Computed values

1. the gas-phase ion-pair formation e⁻ + Si(CH2Ph)F3 → Si(CH2Ph)F2⁺ (rearranged) + F⁻ + e⁻: ωB97M-V//ωB97X-D3(BJ) (remark: not checked against measurements) thermochemical threshold energy at 0 K 10.36 eV
2. amorphous SiO2 with 4.1 OH per nm², tetrakis(dimethylamido)molybdenum adsorbed on a full inhibitor layer of acetic acid (bound by AcOH + OH* → C2H3O2* + H2O; 3.4 per nm²), 1.45 nm² cell: rev-vdW-DF2//r2SCAN+rVV10 (remark: not checked against measurements; one patch of a glass that a learned potential made; the slab has a lower form) molecular adsorption energy (negative if bound) -0.61 eV
3. HfZrO4 (Pc), Al on Hf's site next to interstitial H, polar orthorhombic phase, Hf and Zr in alternate (001) planes, charge 0, C1 symmetry, atom: the defect's H, with 1 O, 1 Zr and 1 Hf as neighbours: r²SCAN distance H···O (to the nearest acceptor that the O-H faces) 1.87 Å, distance O···O (to the nearest acceptor that the O-H faces) 2.74 Å, angle O-H···O (to the nearest acceptor that the O-H faces) 148 degrees
4. single H2S molecule on suspended graphene with a one-ring hexavacancy whose 6 edge carbons are substituted by nitrogen: RPBE-D3(0) on r2SCAN+rVV10 geometries (remark: r2SCAN+rVV10 missed its lab check on the few such cases measured; assumes that the spin changes freely; the molecule can also react with the sheet; partly strain, at r2SCAN+rVV10's lattice constant) barrier to pass through the sheet from its deepest physisorption well 1.37 eV
5. V_O near the a-Al2O3/a-InGa3Zn2O8 interface, 3.0 Å into the amorphous Al2O3 from interface 1, at a site bonded to 3 Al, Fermi level at the VBM of amorphous InGa3Zn2O8, against O2 molecules: HSE06 (remark: one site in one model; a nearby site is lower; a lower state of another sort isn't counted; a lower structure may be missing; not checked against measurements) formation energy (charge +2) -0.03 eV
6. O at a subsurface interstitial site of Si-terminated CoSi2(111), the most weakly bound atom of an adsorbed layer of 10.1 O atoms/nm² (5 per cell), with the others left on the surface, most stable site 2.58 to 5.16 Å deep: rev-vdW-DF2 (remark: this method missed its lab check on pure metals; the thin clean slab is slightly more stable with its upper planes slid; the layer reconstructs the surface, and other reconstructions may be lower; metastable, as a structure with a displaced host atom lies lower; reference state: metastable, as a structure with a displaced host atom lies lower) energy relative to O on the surface 1.36 eV
7. gas-phase dissociative attachment (e + BCl2(NSi2H6) → NSi2H6 + BCl2⁻): PBE0-D3(BJ)//ωB97X-D3(BJ) (remark: not checked against measurements) thermochemical threshold energy at 0 K 4.50 eV
8. C dangling bond (backed by three Si) with added OH near the interface of SiO2 on the polar faces of 4H-SiC, 0.9 Å into the 4H-SiC from interface 2, the C face, (000-1), of 4H-SiC against SiO2: HISS (remark: one site in one model; the site was built around H, so may be tight; a lower structure may be missing; not checked against measurements) binding energy (positive if bound) relative to a free OH radical (charge +1 before and after) 3.30 eV, binding energy (positive if bound) relative to a free OH radical (charge 0 before and after) 3.18 eV, binding energy (positive if bound) relative to a free OH radical (Fermi level at the VBM of 4H-SiC) 3.20 eV, binding energy (positive if bound) relative to a free OH radical (Fermi level at mid-gap of 4H-SiC) 3.18 eV, binding energy (positive if bound) relative to a free OH radical (Fermi level at the CBM of 4H-SiC) 1.78 eV
9. solid Ti(C15H28N3)(NMe2)3 (C15H28N3 has SMILES CN(C)C(=NC1CCCCC1)[N-]C1CCCCC1), molecular crystal, space group P21/c, 4 formula units per primitive cell: r2SCAN+rVV10//rev-vdW-DF2 (remark: the same calculation in rev-vdW-DF2 missed its lab check on differences between like compounds; melting and decomposition are ignored) log10 of the vapor pressure in Pa (25 °C) -6.4, log10 of the vapor pressure in Pa (100 °C) -1.3, log10 of the vapor pressure in Pa (150 °C) 1.1, log10 of the vapor pressure in Pa (200 °C) 2.9, sublimation temperature at a vapor pressure of 1 Torr 450 K
10. clean W(110), N atom (in C4H12N2Sn; bonded to 2 C and Sn) of reacted Sn(NMe2)4 (split into C4H12N2Sn (on W) and 2 × C2H6N (on W)), coverage 0.88 per nm²: r2SCAN+rVV10 (remark: other products may be lower) shortest bond length N-C 1.44 Å, longest bond length N-C 1.45 Å, bond length N-Sn 2.08 Å, height above the adsorbate-free surface's top heavy atom 4.3 Å
11. zinc-blende gallium phosphide (F-43m, No. 216), ruthenium substituting for gallium, net spin 2 μB at charge -1 and 3 μB at charge -2: HSE06 (remark: the spin is unsure) transition level above valence band (-1/-2) 1.85 eV, transition level below conduction band (-1/-2) 0.41 eV
12. a polycrystalline bcc Mo interconnect line with no liner, trench twice as deep as wide, 295 K, diffuse walls, grains as long as the conductor is wide: PBEsol + a Boltzmann-Landauer line model (remark: not checked against measurements; some of the line model's inputs missed their lab checks; the grain boundaries' resistance may not be converged) resistance per length (8 nm wide trench) 1700 Ω/μm, resistance per length (10 nm wide trench) 922 Ω/μm, resistance per length (15 nm wide trench) 311 Ω/μm, resistance per length (20 nm wide trench) 147 Ω/μm, resistance per length (50 nm wide trench) 15.5 Ω/μm